First-principles data

crystal; case; method; centre-of-mass height above the mid-plane of the sheet [Å]; lateral dist. from CoM to defect center [Å]; angle between the line from the molecule's O to the mean of its H and the normal that points away from the sheet [degrees]; atoms-in-molecules (AIM) net charge of the molecule [e]; distance between the closest pair of molecule H and sheet N atoms [Å]; distance between the closest pair of molecule O and sheet H atoms [Å]
one H2O molecule on free-standing monolayer h-BN with a triangular nine-atom hole (six B and three N) whose 9 rim atoms each carry one H; in its well within the opening; r²SCAN+rVV10; 0.94; 0.76; 62; -0.02; 2.11; 2.37